Simulation summary

MoW₃S₃Se₅ (P3m1), under biaxial strain of -3.6% in the (0001) plane / PBE+D3(BJ) / volume 17.8 Å³/atom